## NiMnV$_{2}$O$_{7}$ (space group #5)
DFT (PBEsol) results
energy of formation: -1.92 eV/atom

## Zr$_{2}$WC$_{3}$ (space group #139)
AM05 results
remark: doubtful: it includes the strain energy of another functional's geometry
energy of formation: -0.51 eV/atom

## TlHF$_{2}$ (space group #123)
DFT (PBE) results
energy of formation: -1.02 eV/atom

## AgHgIn$_{6}$ (space group #187)
DFT (PBE) results
energy of formation: 0.01 eV/atom